Calculated properties

| compound | space group | system | functional | remark | result |
|---|---|---|---|---|---|
| an O vacancy near the interface of monoclinic ZrO2(001) on amorphous SiO2 | - | 5.9 Å into the monoclinic ZrO2 from interface 1, at a site bonded to 3 Zr | HSE06 | one site in one model | net spin magnetic moment in charge state +2 0.00 Bohr magnetons; d_min(Zr–Zr) across the vacancy, q = +2 3.63 Å |
| low-density amorphous structure of InGaZnO4 at 4.75 grams per cubic centimetre | - | O atom (bonded to 1 In, 1 Ga and 1 Zn; 2.06 Å from the defect) at an O vacancy holding two H (charge +2; as one H on metal and a hydroxyl; the missing O was bonded to 2 In and 1 Ga; nearest metals Ga at 1.7 Å, In at 2.0 Å, In at 2.3 Å, In at 3.6 Å and Zn at 4.6 Å) | r2SCAN | not checked against measurements; a learned potential made the glass; without the cell's charged background, about 0.2 eV higher per unit of positive charge; with the core hole its sign may differ | ΔE_B(O 1s, initial state) with respect to the pristine-film O average -0.02 eV; initial-state oxygen 1s core-electron binding energy minus that of the same atom without the defect 0.58 eV |
| Si(SiCl3)Cl2⁻(g) → Si(SiCl3)Cl⁻(g) + Cl(g) | - | - | ωB97M-V//ωB97X-D3(BJ) | not checked against measurements | energy change on dissociation at 0 K 4.33 eV |
| Al-Ti compound Al3Ti | I4/mmm, #139 | Ni substituting for Al (Ni(Al)), Al site, Wyckoff position 4d, Al3Ti-type (D0_22) | PBEsol | not checked against measurements | relative formation energy of Ni (most stable site = 0) under extreme Al-rich conditions, at which a native defect forms at no energy cost 1.42 eV; relative formation energy of Ni (most stable site = 0) under extreme Ti-rich conditions, at which a native defect forms at no energy cost 0.00 eV; relative formation energy of Ni (most stable site = 0) at chemical potentials midway between the two limits 0.17 eV |
| monoclinic Ga2O3 | - | vacancy-H pair (Va(Ga)–H(i)), ground-state configuration in each charge state | HSE06 | the supercell may bias an open shell's anisotropy; not checked against measurements | ε(-1/-2) − E_VBM at ΔV/V = -1.5% (hydrostatic) 2.146 eV; ε(-1/-2) − E_VBM at ΔV/V = +1.5% (hydrostatic) 2.055 eV; thermodynamic transition level ε(-1/-2) relative to the valence band maximum under -2% biaxial strain in the (001) plane 2.051 eV; thermodynamic transition level ε(-1/-2) relative to the valence band maximum under +2% biaxial strain in the (001) plane 1.970 eV; CTL (-1/-2) referenced to the valence band edge at -1% strain, uniaxial loading along [100] 2.157 eV; CTL (-1/-2) referenced to the valence band edge at +1% strain, uniaxial loading along [100] 2.042 eV |
| ZnO (wurtzite), Ca content 8.33% of cation sites | - | (0001) film, in-plane biaxial strain +3%, a single quasi-random Zn44Ca4O48 configuration | r2SCAN+rVV10 | not checked against measurements | squared thickness-mode coupling factor k_t² 23.0 % |
| Mo(110) (clean surface) | - | MoO2Cl2 adsorbed on a full inhibitor layer of phenol (bound by phenol → C6H5O* + ½ H2; 2.6 per nm²), lateral cell area: 1.54 nm² | rev-vdW-DF2//r2SCAN+rVV10 | not checked against measurements | energy of molecular adsorption, with negative values meaning bound -0.62 eV |
| organosilicate glass (SiCOH) with CH3/Si = 1/3 (Si30C10O55H30 model) | - | one HCl molecule, closest guest–host pair H···O at 1.73 Å, in one cell's bottleneck centred 1.13 Å from the nearest atom of the glass without the guest | r2SCAN on r2SCAN+rVV10 geometries | not checked against measurements; the glass is a bond-switching model; the top is approximate, as no saddle converged | overall permeation barrier along the optimal minimum-energy path (MEP) through the glass, referenced to the isolated gas species 0.64 eV; E_a for diffusion (highest transition state on the easiest route through the glass vs. the most stable site) 0.86 eV |
| RP-phase Sr3Zr2O7 | - | (001) film at +2% biaxial strain, space group Cmc21 | PBEsol | not checked against measurements | calculated energy band gap 3.53 eV |
| amorphous SiO2 with 4.1 OH per nm² | - | reaction O-H* + Si(nPr)Cl3 → O-Si(nPr)Cl2* + HCl (Si(nPr)Cl3 = trichloro(propyl)silane), 1.45 nm² cell, gas at 10 Pa | transition-state theory on ωB97M-V//r2SCAN+rVV10 | r2SCAN+rVV10 missed its lab check on sticking probabilities; one patch of a glass that a learned potential made; the slab has a lower form | Arrhenius activation energy referenced to the adsorbed state at 250 °C 1.33 eV; log k (base 10, k in s⁻¹) for the surface reaction from the adsorbed state at 250 °C -1.4; base-10 logarithm of the reverse rate coefficient in s⁻¹ at 250 °C -3.2; log10 of the reaction probability per impingement at T = 250 °C -11.7 |
| interstitial F in amorphous Ga-Zn oxide (Ga:Zn = 1:5) | - | at a site where it rests at charge -1 as a fluoride ion, with F bonded to Zn at 1.95 Å, Zn at 2.08 Å, Fermi level at the conduction band minimum, against ½F2 | HISS | a learned potential made the glass; not checked against measurements; one site in one model | formation energy of the defect in the -1 charge state -4.40 eV |
| Si(001)-(2×1) with all other surface sites capped by Br | - | reaction PH3(g) → PH2* + H* (dissociative adsorption) at the two atoms of one dimer (bare Si and bare Si), 2.36 nm² slab cell | r2SCAN+rVV10 | - | transition-state interatomic distance of the P–Si bond made in the reaction 2.28 Å; transition-state interatomic distance of the H–Si bond made in the reaction 2.05 Å; R(P-H) in the transition-state geometry, bond broken 1.57 Å; lower limit of the transition-state imaginary frequency 909 cm⁻¹ |
| Al-substituted rutile TiO2 with interstitial hydrogen (8-f.u. supercell, 1 Al_Ti, 1 H_i) | - | most stable configuration considered, (001) epilayer with -2% biaxial strain, P1 symmetry, undistorted rutile axes ordered so that a ≤ b | PBEsol | not checked against measurements | unit cell parameter a 4.436 Å; lattice constant b 4.555 Å; lattice parameter c 2.972 Å; V/Z 30.03 Å3; maximum absolute deviation of the lattice angles α, β, γ from 90° 0.8 deg |
| β-Si3N4(0001) slab carrying 6.0 OH and 6.0 NH surface groups per nm² | - | reaction N-H* + Hf(NMe2)4 → N-Hf(NMe2)3* + HNMe2 (Hf(NMe2)4 = tetrakis(dimethylamido)hafnium) at a full inhibitor layer of bis(dimethylamino)dimethylsilane (bound by SiMe2(NMe2)2 + H* → SiC4H12N* + C2H7N; 2.0 per nm²), less one molecule per cell,, cell footprint 1.50 nm², gas pressure set to 10 Pa | transition-state theory on r2SCAN+rVV10 | not checked against measurements; an unconfirmed saddle; other bonds change too; the slab has a lower form; with estimated vibrations | log10 of the first-order pre-exponential factor for reaction of the adsorbed species in s⁻¹ at 250 °C 12.4; log k (base 10, k in s⁻¹) for the surface reaction from the adsorbed state at 250 °C -5.2 |
| a free-standing (011) film of 8 cation layers cut from polar orthorhombic (Pca21) HfO2 | - | polar axis c, 1×2 cell, with 3 × (OH⁻ added on the positive face and H⁺ added on the negative face) per 74 Å² cell | LDA on r2SCAN+rVV10 geometries | not checked against measurements; it may have no barrier to the lower form; sensitive to the arrangement of H; only metastable | ΔE_vac (P+ surface minus P− surface) 1.93 eV |
| Si_ad on Si-terminated C54-TiSi2(111) | - | top atoms shifted to the lowest form found in the cut's own cell, with a the shortest axis and c the longest | PBEsol | the same calculation in r2SCAN missed its lab check on pure metals' adatoms; a lower path may exist; the path runs obliquely to this direction | migration barrier parallel to [-110] 0.76 eV; E_f + E_m, diffusion ∥ [-110], stoichiometric, 300 °C 1.29 eV; migration energy barrier transverse to [-110] 0.98 eV; diffusion activation energy normal to [-110], including the defect formation energy, for the stoichiometric crystal at 300 °C 1.52 eV |
| Cu2O(100) with 5.6×10¹⁴ cm⁻² bridging OH (copper native oxide model) | - | reaction O-H* + MoOF4 → O-MoF4(OH)*, lateral cell area: 1.43 nm² | HSE06-D3(BJ)//r2SCAN+rVV10 | r2SCAN+rVV10 missed its lab check on barriers; its electronic state is in doubt | transition-state energy relative to the separated reactants -0.19 eV |
| amorphous 4:1:1 indium-gallium-zinc oxide | - | In atom (bonded to 5 O; to 6 O without the defect; 2.42 Å from the defect) at an O vacancy (charge +2; the missing O was bonded to 3 In and 1 Zn; nearest metals In at 2.3 Å, In at 2.4 Å, In at 2.4 Å, Zn at 2.7 Å and Ga at 3.6 Å) | r2SCAN | not checked against measurements; a learned potential made the glass; includes a lasting rearrangement of the glass; without the cell's charged background, about 0.2 eV higher per unit of positive charge; with the core hole its sign may differ | ΔE_B(In 1s, initial state) with respect to the pristine-film In average 0.54 eV; initial-state indium 1s core-electron binding energy minus that of the same atom without the defect 0.51 eV |
| HfF4 adsorbed on TiN(111), with a full layer of NH in the places of the next N | - | coverage 1.08 per nm², intact | r2SCAN+rVV10 | an idealized termination | deformation energy of the substrate 0.77 eV; distortion energy of the adsorbate, E_dist,ads 2.88 eV; adsorbate-slab interaction energy, excluding deformation energies -5.11 eV; ΔE_c,nl on adsorption (nonlocal dispersion term) -0.44 eV; zero-point energy change upon adsorption (ΔZPE) 0.02 eV; top harmonic vibrational wavenumber of the adsorbate 622 cm⁻¹ |
| C | Fd-3m, #227 | substitutional Zn dopant (Zn(C)), 1E20 defects/cc, defect charge -2, free-carrier scattering off | r2SCAN + T-matrix and Boltzmann transport | this method missed its lab check on dopants that give free carriers | lattice contribution to the thermal conductivity at 200 K 942 W/(m K); lattice contribution to the thermal conductivity at 400 K 486 W/(m K); lattice contribution to the thermal conductivity at 600 K 418 W/(m K) |
| the aqueous equilibrium [Fe(C3H2O4)(H2O)4]⁺ ⇌ [Fe(C3H2O4)(OH)(H2O)3] + H⁺ | - | ligand, in any protonation state: malonate | ωB97M-V/SMD//B3LYP-D4 with 12 explicit outer waters | this method missed its lab check; the method's mean absolute error on like measurements is 1.6 log units | dissociation constant (pKa, 25 °C) 4.6; Δ_rG⦵(25 °C) 26.3 kJ/mol |
| free pair of neutral molybdenum and osmium atoms | - | lowest potential curve found, separated-atom asymptote set to zero | scalar-relativistic MP2 | not checked against measurements; less sure, as one determinant describes the pair poorly | pair potential V(r) at r = 0.4 Å 7314.1 eV; pair potential V(r) at r = 1 Å 223.6 eV |
| free pair of neutral magnesium and rhenium atoms | - | lowest potential curve found, separated-atom asymptote set to zero | scalar-relativistic ωB97M-V | not checked against measurements; lacks spin-orbit coupling, which matters here | pair potential V(r) at r = 1.5 Å 15.30 eV; pair potential V(r) at r = 1.6 Å 10.75 eV; pair potential V(r) at r = 1.8 Å 5.582 eV; pair potential V(r) at r = 2 Å 3.089 eV; pair potential V(r) at r = 2.2 Å 1.629 eV; pair potential V(r) at r = 2.4 Å 0.830 eV |
| AlN(0001) with a mixed 3:1 NH2:NH3 termination, one group on every top Al atom | - | butanal adsorbed, lateral cell area: 1.00 nm² | transition-state theory on rev-vdW-DF2//r2SCAN+rVV10 | not checked against measurements; a lower, reacted state exists; the polar slab has an unscreened field | log10(k_des/s⁻¹) for molecular desorption at 150 °C 12.6 |